Mo2SeTe3 (P3m1) ((0001) biaxial strain, ε = -2.25%) was studied in PBE+D3(BJ), where its hole conductivity effective mass (directional harmonic mean) equals 0.655 mₑ and its mean in-plane stress σ∥ (positive = tensile) equals -4.235 GPa.

Within GLLB-SC, a nanosheet of MoO3 (isotropic in-plane strain of +0.75%) is found to have a hole conductivity effective mass (directional harmonic mean) of 1.340 mₑ.